[r2SCAN meta-GGA] InMoF6 (R-3): magnetic moment per atom = 0.0 μB per atom
[r2SCAN meta-GGA] Mg5Ir2O5(BO3)2 (C2/m): magnetic moment per atom = 0.0 μB per atom
[r2SCAN meta-GGA] SrB2C2 (No. 127): mass per unit volume = 3.72 g/cc, decomposition energy ΔEd (compound minus competing phases) = 12 meV atom⁻¹, cohesive energy Ec = 6.25 eV/atom, density of states at the Fermi level = 0.077 per eV per atom
[r2SCAN+rVV10] MnOCl2·2H2O (No. 12): enthalpy of formation = -1.2 eV/atom
[r2SCAN+U fit to orders] KMn4NCl6 (No. 28), transition: Néel: mean-field Néel temperature T_N from energy mapping = 323 K, Curie–Weiss temperature ΘCW from exchange parameters fitted to magnetic orderings = -756 K, magnon bandwidth W from a fit to the energies of magnetic configurations = 38 meV, spin-wave velocity vsw from exchange constants fitted to different magnetic orders = 9.9 km s⁻¹
[HSE06 with spin-orbit coupling] Na5Te3 (No. 87): HSE06+SOC band gap indirectness (E_dir − Eg) = 0.15 eV
[r2SCAN meta-GGA] NaSrCo2F7 (Imma): mass per unit volume = 4.11 g/cc, decomposition energy ΔEd (compound minus competing phases) = 18 meV atom⁻¹, cohesive energy Ec = 4.59 eV/atom
[GGA-PBE] TaPt3 (Pmmn): magnetic moment per atom = 0.0 μB per atom
[r2SCAN meta-GGA] AcAuAl2 (No. 63): magnetic moment per atom = 0.0 μB per atom
[r2SCAN meta-GGA] CrSbS3 (Pnma): enthalpy of formation = -0.7 eV/atom
[GGA-PBE] Cs3BO3 (No. 63), non-spin-polarized: mass per unit volume = 4.09 g/cc, cohesive energy Ec = 4.41 eV/atom
[r2SCAN meta-GGA] LuRh3In2 (No. 191): enthalpy of formation = -0.4 eV/atom